DyAsO4 (I41/amd) by HSE06 (remark: 4f levels left out) → calculated direct band gap 6.05 eV
BeO (P42/mnm) by HSE06 → calculated direct band gap 9.17 eV [expt.: BeO (P63mc): band gap = 10.6 eV]